{"formula": "Ag3MnP2O8", "sg": "P-1", "case": "neutral native O interstitial (O(i)), supercell size: 42 atoms, reference: pure elements", "xc": "PBEsol", "formation enthalpy [eV]": 1.79}
{"formula": "Hf2PtSe4TeS", "sg": "Cm", "xc": "r²SCAN+D3(BJ)", "theoretical band gap E_g [eV]": 0.52}
{"formula": "ZrTiNi2InSb", "sg": "Fdd2", "xc": "PBEsol", "theoretical band gap E_g [eV]": 0.45}
{"formula": "SrCuPtGe2", "sg": "I-4m2", "case": "Bi at the Ge position (Bi(Ge)), 1 in every 10 substituted", "xc": "r2SCAN", "lattice parameter a [Å]": 4.385, "lattice constant c [Å]": 10.38, "average of the 5 shortest interatomic distances from the doping site [Å]": 2.887, "ΔV/V (per-atom volumes) [%]": 3.455}